r²SCAN predicts that ordered In0.5Al0.25Ga0.25P0.5As0.5 (Cmm2) has a ΔE relative to the P2 configuration of 0.095 meV atom⁻¹.
optPBE-vdW predicts that HfGe3O8 (P-1) (P-1 atomic arrangement with 41% mixed pairs) (remark: doubtful: it includes the strain energy of another functional's geometry) has a ΔE relative to the P2 configuration of -1.005 meV atom⁻¹.